DFT results

According to DD-PBE0 on HSE06 geometries, Fe on Ga's site next to a vacancy of N in wurtzite GaN (P63mc) (charge +3, spin 5/2, about C3v symmetry, nucleus: Ga with 4 N at 1.94 to 1.96 Å, 4.11 Å from the atom with the most spin, mean of 3 alike) (remark: the isotropic part lacks core polarization) has an isotropic ⁶⁹Ga hyperfine coupling a of -0.52 MHz and an axial ⁶⁹Ga hyperfine coupling b (A∥ = a + 2b) of 0.26 MHz.